Computed values

Formula & Symmetry & System & Method & Result \\
\hline
InP & - & Na$_{\mathrm{In}}$ center, charge -2, atom: P with 3 In at 2.50 Å and 1 Na at 2.62 Å, 2.6 Å from the defect & r2SCAN meta-GGA & ground-state partial charge on phosphorus from Bader analysis -0.92 e; change in P Bader charge relative to the perfect crystal -0.08 e \\
AlTi$_2$C & P6$_3$/mmc & phosphorus interstitial migration, top of the 3D migration barrier, P in a 3Ti+3Al environment, host C off-lattice & r2SCAN meta-GGA & q$_{Bader}$(P) -2.14 e; P Bader volume 23.5 Å^3 \\
Al$_3$Nb & I4/mmm & phosphorus interstitial migration, transition state (highest barrier) for (001) in-plane diffusion, P surrounded by 5 Al and 2 Nb, host Al off its lattice positions & r2SCAN meta-GGA & q$_{Bader}$(P) -2.19 e; P Bader volume 21.9 Å^3 \\